Simulation summary

Formula & System & Theory & Remark & Number of contacts per unit area between film O and electrode Ti atoms [per nm²] & min. contact length (film O to electrode Ti) [Å] & ⟨d⟩ of O(film)–Ti(electrode) contacts [Å] & Number of contacts per unit area between film Hf and electrode N atoms [per nm²] & min. contact length (film Hf to electrode N) [Å] & ⟨d⟩ of Hf(film)–N(electrode) contacts [Å] \\
\hline
a shorted capacitor of polar (Pca21) Hf0.5Zr0.5O2 (001) between N-ended TiN(111) electrodes & 8 cation planes thick, ordered alloy, rock-salt TiN strained to fit the film, abrupt single-domain model, polarization counted from cubic fluorite, with 1 O removed for each outermost cation at its top interface, polarized away from the top interface, at the interface that the polarization points toward & r2SCAN+rVV10 & not checked against measurements; the film reconstructed here & 1.3 & 2.01 & 2.01 & 6.3 & 2.25 & 2.53 \\